According to r2SCAN, the Co-Pd-Sn compound CoPdSn₄ in R3̄m has an electrons per atom (filled shells, Co 3d) of 8.1, a band centre from the Fermi level (filled shells, Co 3d) of -1.50 eV, an electrons per atom (filled shells, Pd 4d) of 9.3, a band centre from the Fermi level (filled shells, Pd 4d) of -3.92 eV, an electrons per atom (filled shells, Sn 5s) of 1.4 and a band centre from the Fermi level (filled shells, Sn 5s) of -7.67 eV.
At the r²SCAN+SOC level, Sr6N3Br2Cl in P-3m1 shows a valence spin splitting of 0.00 meV, a valence spin splitting coefficient α of 0.00 eV Å, a conduction spin splitting of 0.00 meV and a conduction spin splitting coefficient α of 0.00 eV Å.